DFT results

formula & symmetry & case & functional & remark & net spin moment [Bohr magnetons per atom] \\
\hline
(11-20)-oriented RbErO$_{2}$ surface & R-3m & 3.4 Å thin film & r²SCAN & doubtful: the cell isn't fully relaxed & 0.75 \\
Li2UBr6 & P-31c, trigonal & 2D slab, 1 layer & rVV10+SOC & not the ground state & 0.21 \\
RuCo$_{2}$Al & - & thin (110)-oriented layer, ≈8 Å thick, Al → Ga substitution at the outermost Al sites & HSEsol & - & 1.32 \\
Cs$_{2}$RbCrF$_{6}$ & Fm-3m & - & PBEsol & - & 0.30 \\
Mn$_{2}$Fe$_{4}$CoPd$_{5}$ & Pmm2 & - & PBEsol & not the ground state & 1.86 \\
(10-10)-oriented CrRu$_{2}$ surface & P6$_{3}$/mmc & 7.1 Å thin film & PBEsol & - & 0.20 \\
(100)-oriented Fe$_{7}$Si surface & I4/mmm & 9.8 Å thin film & HISS & doubtful: the cells may be in different spin or electronic states, so their differences needn't come from the stated change & 2.46 \\
(001)-oriented LaFeSi$_{2}$ surface & Cmcm & 4.0 Å thin film & PBEsol & - & 0.40 \\
(11-20)-oriented RuRh$_{3}$Co$_{2}$ surface & P3m1 & 4.0 Å thin film & HSE06 & - & 1.49 \\
(100)-oriented Fe$_{4}$Co$_{3}$Pd surface & I4/mmm & 3.8 Å thin film & PBEsol & - & 2.16 \\
VSn$_{2}$PtS$_{7}$Te & Cm & - & PBEsol & - & 0.11 \\
RhCo3 & P63/mmc & (0001) surface, 8.1 Å film & HSE06 & doubtful: the cells may be in different spin or electronic states, so their differences needn't come from the stated change & 1.73 \\
Ti2Pt3Zn & C2/m & (100) surface, 12.3 Å film & HSE12 & - & 0.12 \\
Fe2RhAu & - & (100) film, about 8 Å thick ({110} on the underlying tetragonal axes), with Ag for the outermost Au & vdW-DF-C09 & - & 1.68 \\
MnAg8Cu2 & C2/m & - & r²SCAN & - & 0.40 \\
Co8In & I4/mmm & (001) surface, 5.3 Å film & r²SCAN & - & 1.65 \\
vanadium dioxide & C2/m & - & LDA+U & - & 0.33 \\
CuNiO2 & C2/m & - & r²SCAN & - & 0.25 \\
Co3AuSn2 & - & (10-10) film, about 11 Å thick (on the ordered crystal's own axes), with In for the outermost Sn & PBEsol & - & 0.39 \\
InMnI3 & C2/m & - & r²SCAN & not the ground state & 1.00 \\
Fe4CoGa2 & R-3m & (0001) surface, 5.8 Å film & PBEsol & - & 1.61 \\
FePd$_{5}$ & - & thin (010)-oriented layer, with a thickness of about 11 Å & BEEF-vdW & - & 0.82 \\
(100)-oriented CrCo$_{5}$ surface & C2/m & 3.7 Å thin film & PBEsol+SOC & doubtful & 0.96 \\
Mn$_{7}$P$_{4}$ & P-6m2 & - & r²SCAN & - & 1.72 \\
BaCoSi & P4/nmm & - & r²SCAN+rVV10 & - & 0.10 \\
Ti$_{6}$IrCo & I4/mmm & - & r²SCAN & - & 0.15 \\
(010)-oriented HfCo$_{6}$Ga$_{5}$ surface & Cmmm & 18.3 Å thin film & HSE06 & - & 0.62 \\
Mn$_{6}$FeCo$_{5}$ & Immm & - & vdW-DF-C09 & - & 1.89 \\
Mn$_{4}$Al$_{3}$Zn & I4/mmm & - & r²SCAN & - & 1.45 \\
Rh$_{3}$Ni$_{7}$ & C2/m & - & r²SCAN & - & 0.88 \\
BaSrTiRuO6 & F-43m & - & AM05 & - & 0.19 \\
zircon-type praseodymium chromate(V) & - & (100) face, 10.8 Å thin film & PBEsol & - & 0.50 \\